DFT-HSE06 predicts that near-interface C_O after H addition in a stack of amorphous Al₂O₃ on (001)-oriented bixbyite In₂O₃ (at a depth of 0.4 Å in amorphous Al₂O₃ from interface 1) (remark: one site in one model) has an integrated spin density in charge state -1 of 0.00 Bohr magnetons.
DFT-HSE06 predicts that N substituting for O near the a-HfO₂/a-InGa₃Zn₂O₈ interface (0.6 Å deep in the a-InGa₃Zn₂O₈ layer measured from interface 1, bonded to 1 Ga, 1 Hf and 1 Zn) (remark: one site in one model) has an integrated spin density in charge state +2 of 1 Bohr magnetons, a length of the shortest bond formed by the N atom, with O, charge state +2 of 1.319 angstrom, an IAO-based partial atomic charge on N at total charge +2 of -0.45 e and a highest Hirshfeld atomic spin density, on N, q = +2 of 0.60 Bohr magnetons.
HSE06+D3(BJ) predicts that interstitial O near the interface of amorphous HfO2 on monolayer WSe2 (0.2 Å into the monolayer WSe2 from interface 1, bonded to 1 Hf + 1 Se at charge 0, bonded to 3 Hf at charge -2) (remark: one site in one model) has an integrated spin density in charge state 0 of 0.00 Bohr magnetons, a length of the shortest bond formed by the O atom, with Se, charge state 0 of 1.685 angstrom and an IAO-based partial atomic charge on O at total charge 0 of -0.80 e.
HSE06+D3(BJ) predicts that a near-interface V_Se in a-Al₂O₃/1L WSe₂ (distance 1.6 Å from interface 1 into the WSe₂ monolayer, site bonded to 3 W atoms) (remark: one site in one model) has an integrated spin density in charge state -2 of 0.00 Bohr magnetons and a shortest W···W separation across the vacancy, charge state -2 of 2.83 angstrom.
DFT-HSE06 gives a Ge dangling bond (backed by three Ge) with added Cl near the interface of HfO2 on Ge(001) (0.4 Å into the Ge from interface 1, the upper (001) face of Ge against HfO2) (remark: one site in one model) an integrated spin density in charge state 0 of 0.00 Bohr magnetons, a length of the shortest bond formed by the Cl atom, with Ge, charge state 0 of 2.198 angstrom and an IAO-based partial atomic charge on Cl at total charge 0 of -0.23 e.
DFT-HSE06 gives an As vacancy near the interface of Al2O3 on As-terminated In0.5Ga0.5As(001) (9.7 Å into the In0.5Ga0.5As from interface 1, the upper As-terminated (001) face of In0.5Ga0.5As against Al2O3, at a site bonded to 2 Ga + 2 In) (remark: one site in one model) an integrated spin density in charge state +3 of 0.00 Bohr magnetons and a shortest In···In separation across the vacancy, charge state +3 of 4.99 angstrom.
DFT-HSE06 predicts that Al substituting for Zr near the a-ZrO₂/a-Al₂O₃ interface (at a depth of 1.3 Å in amorphous ZrO₂ from interface 1, 7-fold coordinated by O) (remark: one site in one model) has an integrated spin density in charge state +2 of 1 Bohr magnetons, a length of the shortest bond formed by the Al atom, with O, charge state +2 of 1.740 angstrom, an IAO-based partial atomic charge on Al at total charge +2 of 1.31 e and a highest Hirshfeld atomic spin density, on O, q = +2 of 0.48 Bohr magnetons.
RPBE-D3(0) on r2SCAN+rVV10 geometries gives single Br atom on free-standing 1L h-BN with a 5-7-7-5 Stone–Wales defect (final site on arrival from the upper side of the relaxed defect, whose faces are inequivalent) (remark: bonds of the sheet break open; new bonds form within the sheet; the atom heals the defect) a net spin magnetisation of 1 Bohr magnetons.